Simulation summary

r²SCAN+rVV10 predicts that P4/nmm CaHI(001) covered by F-43m CdTe(100) has a work of separation per unit area of 0.190 J/m², a minimum atom–atom distance between film and substrate of 3.41 Å and an interface dipole Δ of 0.262 eV.
r²SCAN+rVV10 gives F-43m InP(111)B covered by P-3m1 Ge$_{2}$Sb$_{2}$Te$_{5}$(0001) a work of separation per unit area of 0.436 J/m², a minimum atom–atom distance between film and substrate of 3.15 Å and an interface dipole Δ of -0.442 eV.
r²SCAN+rVV10 gives I4$_{1}$/amd LuVO$_{4}$(100) covered by P4$_{2}$/mnm SnO$_{2}$(110) a work of separation per unit area of 1.34 J/m², a minimum atom–atom distance between film and substrate of 1.80 Å and an interface dipole Δ of 0.783 eV.
r²SCAN+rVV10 predicts that Pm-3m LaAlO3(110) on R-3m Bi2Te3(0001) has a work of separation per unit area of 0.372 J/m², a minimum atom–atom distance between film and substrate of 3.17 Å and an interface dipole Δ of 0.0677 eV.